Simulation summary

1. MnBiO4 (I41/amd), (110) surface, 5.1 Å film: HLE16 net spin moment 0.33 μB per atom
2. Zr3Rh2PdAl3 (P31m), Pt substituting for Rh, 1 in 6: r²SCAN-L electronic density of states near the Fermi level (within about 0.4 eV) 0.469 states/eV per atom
3. HgTlAsS3 (Cmce, no. 64): TM ΔH_f -0.27 eV atom⁻¹
4. Ti7ZrO4 (P3m1, no. 156): SevenNet-l3i5 (machine-learned potential) transverse wave speed c_T in a polycrystalline solid 4.128 km s⁻¹, elastic Debye temperature θ_D 587.5 K